Simulation summary

Compound, Case, Method, Remark, Result
an extra Mg atom in amorphous Nb2O5, "charge +2, Fermi level at mid-gap, mean over cells' lowest sites", DD-PBE0 on r2SCAN geometries, not checked against measurements; a learned potential made the glass; the glass settled further in some cells, E_sol vs. isolated Mg atom -7.18 eV
amorphous indium-zinc oxide (2:1 In:Zn), "Zn atom (bonded to 4 O; 3.76 Å from the defect) at interstitial H (charge -1; as H on metal; nearest metals Zn at 1.9 Å, In at 2.0 Å, Zn at 2.1 Å, Zn at 2.8 Å and In at 3.3 Å)", r2SCAN, "not checked against measurements; a learned potential made the glass; usually not the lowest form at this charge; without the cell's charged background, about 0.2 eV higher per unit of positive charge; with the core hole its sign may differ", "initial-state Zn 1s binding energy relative to the average for zinc in the defect-free film 0.17 eV; Zn 1s BE shift (initial state only, same atom, defective minus pristine) 0.02 eV"